First-principles data

Formula	System	Theory	Remark	Stable charge across the gap of Si [e]
O-vacancy defect near the interface between SiO$_2$ and Si(110)	z = 0.2 Å into a-SiO$_2$ (z = 0 at interface 1), bonding neighbors: 2 Si	HISS	one site in one model; shallow levels aren't counted	0.00